Computed values

| compound | system | method | remark | result |
|---|---|---|---|---|
| single Ti adatom on uncoated RuAl(110) | - | transition-state theory on r2SCAN+rVV10 with rev-vdW-DF2's prefactor | this method missed its lab check on barriers; the program warned about an electronic state; the slab's magnetism may be an artefact | jump rate per path in the next-easiest direction after the easiest at 25 °C 3.6e-09 s⁻¹; jump rate per path in the next-easiest direction after the easiest at 100 °C 6.5e-05 s⁻¹; jump rate per path in the next-easiest direction after the easiest at 250 °C 4.7 s⁻¹; jump rate per path in the next-easiest direction after the easiest at 400 °C 2300 s⁻¹ |
| α-cristobalite SiO2(101) surface with 4.9 single silanol groups/nm² | reaction O-Si(OEt)3* + H2O2 → O-Si(OEt)2(OOH)* + EtOH (co-reactant's ligand exchange; following O-H* + Si(OEt)4 → O-Si(OEt)3* + EtOH; the grafted Si is bonded to one O of the surface), 1.63 nm² supercell | HSE06-D3(BJ)//r2SCAN+rVV10 with a ωB97M-V cluster correction | not checked against measurements | E_ads before reaction (negative = bound) -0.64 eV; reaction energy after byproduct desorption, relative to the separated reactants 0.47 eV; reaction energy ΔEr before product desorption, referenced to the separated reactants -0.36 eV; desorption energy E_des of the gaseous product 0.82 eV |